Simulation summary

Hf2Ni2Au [P4/mbm, #127]
functional: PET-OMat-S (machine-learned potential)
arithmetic mean of the Voigt and Reuss shear moduli: 62.96 GPa
Young's modulus E in the Hill approximation: 167.2 GPa
second-order elastic constant C11: 240.4 GPa
second-order elastic constant C12: 113.7 GPa
second-order elastic constant C13: 136.4 GPa
second-order elastic constant C33: 202.8 GPa

In3Al2As4Sb [Imm2, #44]
functional: PET-OMAD-S (machine-learned potential)
arithmetic mean of the Voigt and Reuss shear moduli: 25.84 GPa
Young's modulus E in the Hill approximation: 66.94 GPa
ν_VRH: 0.295
Vickers hardness (empirical model): 3.902 GPa
longitudinal sound speed in the polycrystalline material: 4.211 km/s
speed of sound (shear waves, polycrystal): 2.271 km/s